At the ωB97X-D3(BJ) level, gaseous SiMeF3⁻ (doublet, anion of: trifluoro(methyl)silane) (remark: the ion is at best metastable) shows a maximum F-Si-F angle of 163 degrees.